Simulation summary

[PBEsol+SOC] Mg2IrAg2 (space group I4/mmm): plasma frequency = 5.7 eV, root mean square electron velocity on the Fermi surface = 0.83 ×10⁶ m/s, Allen–Dynes logarithmically averaged phonon energy = 10 meV, ħω̄_2 = 16 meV, Eliashberg function moment 2∫ω α²F(ω) dω = 59 meV², energy below which phonons contribute 50% of the EPC constant λ = 10 meV
[r²SCAN] Sc3SiSe2 (space group C2/c): plasma frequency = 3.8 eV, root mean square electron velocity on the Fermi surface = 0.59 ×10⁶ m/s, Allen–Dynes logarithmically averaged phonon energy = 23 meV, ħω̄_2 = 26 meV, Eliashberg function moment 2∫ω α²F(ω) dω = 150 meV², energy below which phonons contribute 50% of the EPC constant λ = 24 meV
[r²SCAN] Sc3AgGa5 (space group P-62m): ω_p (E ∥ a) = 3.2 eV, plasma frequency ω_p along c = 3.0 eV
[r²SCAN] kotulskite (palladium monotelluride): plasma frequency = 5.7 eV, root mean square electron velocity on the Fermi surface = 0.61 ×10⁶ m/s, Allen–Dynes logarithmically averaged phonon energy = 9.4 meV, ħω̄_2 = 11 meV, Eliashberg function moment 2∫ω α²F(ω) dω = 97 meV², energy below which phonons contribute 50% of the EPC constant λ = 9.8 meV
[r²SCAN] DyPdGa (space group Pnma): plasma frequency = 3.9 eV, root mean square electron velocity on the Fermi surface = 0.47 ×10⁶ m/s, density of states at the Fermi level for both spins = 0.52 per eV per atom, total e–ph coupling constant = 0.55, transport electron-phonon coupling constant = 0.56, λ_tr-weighted median phonon energy = 9.6 meV
[r²SCAN] L10 PtZn: plasma frequency = 7.6 eV, root mean square electron velocity on the Fermi surface = 1.23 ×10⁶ m/s, Allen–Dynes logarithmically averaged phonon energy = 12 meV, ħω̄_2 = 15 meV, Eliashberg function moment 2∫ω α²F(ω) dω = 34 meV², energy below which phonons contribute 50% of the EPC constant λ = 11 meV
[r²SCAN] Pd5InAs (space group P4/mmm): plasma frequency = 3.3 eV, root mean square electron velocity on the Fermi surface = 0.67 ×10⁶ m/s, Allen–Dynes logarithmically averaged phonon energy = 13 meV, ħω̄_2 = 16 meV, Eliashberg function moment 2∫ω α²F(ω) dω = 28 meV², energy below which phonons contribute 50% of the EPC constant λ = 14 meV
[r²SCAN] SrPd2P2 (space group I4/mmm): plasma frequency = 5.0 eV, root mean square electron velocity on the Fermi surface = 0.68 ×10⁶ m/s, Allen–Dynes logarithmically averaged phonon energy = 12 meV, ħω̄_2 = 18 meV, Eliashberg function moment 2∫ω α²F(ω) dω = 170 meV², energy below which phonons contribute 50% of the EPC constant λ = 10 meV
[r²SCAN] SrPdGe3 (space group I4mm): ω_p (E ∥ a) = 5.7 eV, plasma frequency ω_p along c = 4.1 eV
[PBEsol+SOC] Hf5Ge3 (space group P63/mcm): plasma frequency = 2.9 eV, root mean square electron velocity on the Fermi surface = 0.40 ×10⁶ m/s, density of states at the Fermi level for both spins = 0.37 per eV per atom, total e–ph coupling constant = 0.25, transport electron-phonon coupling constant = 0.27, λ_tr-weighted median phonon energy = 13 meV
[PBEsol+SOC] BaMg2Au2 (space group I4/mmm): plasma frequency = 4.4 eV, root mean square electron velocity on the Fermi surface = 0.61 ×10⁶ m/s, Allen–Dynes logarithmically averaged phonon energy = 8.8 meV, ħω̄_2 = 14 meV, Eliashberg function moment 2∫ω α²F(ω) dω = 58 meV², energy below which phonons contribute 50% of the EPC constant λ = 8.2 meV
[r²SCAN] Th2Pd (space group I4/mcm): ω_p (E ∥ a) = 3.9 eV, plasma frequency ω_p along c = 3.8 eV
[r²SCAN] La2Ni2In (space group P4/mbm): plasma frequency = 3.7 eV, root mean square electron velocity on the Fermi surface = 0.41 ×10⁶ m/s, Allen–Dynes logarithmically averaged phonon energy = 8.6 meV, ħω̄_2 = 10 meV, Eliashberg function moment 2∫ω α²F(ω) dω = 73 meV², energy below which phonons contribute 50% of the EPC constant λ = 8.4 meV
[r²SCAN] TbCoSi3 (space group I4mm): plasma frequency = 4.1 eV, root mean square electron velocity on the Fermi surface = 0.59 ×10⁶ m/s, density of states at the Fermi level for both spins = 0.29 per eV per atom, total e–ph coupling constant = 0.34, transport electron-phonon coupling constant = 0.35, λ_tr-weighted median phonon energy = 24 meV
[r²SCAN] Ba3Ge2N2 (space group P21/m): plasma frequency = 2.0 eV, root mean square electron velocity on the Fermi surface = 0.45 ×10⁶ m/s, Allen–Dynes logarithmically averaged phonon energy = 17 meV, ħω̄_2 = 30 meV, Eliashberg function moment 2∫ω α²F(ω) dω = 210 meV², energy below which phonons contribute 50% of the EPC constant λ = 14 meV
[r²SCAN] Ca2Cu (space group Pnma): ω_p (E ∥ a) = 3.3 eV, plasma frequency along the b axis = 3.6 eV, plasma frequency ω_p along c = 3.5 eV
[r²SCAN] SmPtP (space group P-6m2): plasma frequency = 3.9 eV, root mean square electron velocity on the Fermi surface = 0.51 ×10⁶ m/s, density of states at the Fermi level for both spins = 0.44 per eV per atom, total e–ph coupling constant = 0.43, transport electron-phonon coupling constant = 0.48, λ_tr-weighted median phonon energy = 13 meV
[r²SCAN] tetrapalladium sulfide (space group P-421c): ω_p (E ∥ a) = 2.9 eV, plasma frequency ω_p along c = 2.1 eV
[r²SCAN] ZrIrSi (space group Pnma): ω_p (E ∥ a) = 2.4 eV, plasma frequency along the b axis = 2.9 eV, plasma frequency ω_p along c = 3.4 eV
[r²SCAN] antiperovskite Ti3InC (space group Pm-3m): plasma frequency = 2.9 eV, root mean square electron velocity on the Fermi surface = 0.28 ×10⁶ m/s, density of states at the Fermi level for both spins = 0.62 per eV per atom, total e–ph coupling constant = 0.29, transport electron-phonon coupling constant = 0.33, λ_tr-weighted median phonon energy = 24 meV
[PBEsol+SOC] Sc4PdPt2Zn (space group R-3m): ω_p (E ∥ a) = 4.1 eV, plasma frequency ω_p along c = 3.7 eV
[PBEsol] ThFe4Al8 (space group I4/mmm): spin-resolved plasma frequency ω_p (each spin) = 1.9 eV, N(E_F) per spin = 0.26 per eV per atom, electron–phonon coupling constant λ for each spin channel = 0.26, spin-resolved λ_tr (either spin channel) = 0.25
[r²SCAN] Ti6Pd7Al16 (space group Fm-3m): plasma frequency = 2.7 eV, root mean square electron velocity on the Fermi surface = 0.38 ×10⁶ m/s, density of states at the Fermi level for both spins = 0.29 per eV per atom, transport electron-phonon coupling constant = 0.59, λ_tr-weighted median phonon energy = 11 meV, phonon energy at 50% accumulation of the 77 K electrical resistivity = 7.5 meV
[PBEsol+SOC] La2IrAu3Ge4 (space group P4mm): plasma frequency = 4.1 eV, root mean square electron velocity on the Fermi surface = 0.62 ×10⁶ m/s, density of states at the Fermi level for both spins = 0.34 per eV per atom, total e–ph coupling constant = 0.44, transport electron-phonon coupling constant = 0.44, λ_tr-weighted median phonon energy = 8.7 meV